Calculated properties

As substituting for Nb in niobium monoxide (Pm-3m) (1 in 12) was studied in HSE06, where its substitution energy equals 2.86 eV. Ru<sub>2</sub>CoNiAl<sub>4</sub> (I4/mmm) was studied in SevenNet-l3i5 (machine-learned potential) (remark: without LO-TO splitting), where its highest zone-center phonon frequency equals 334 cm-1.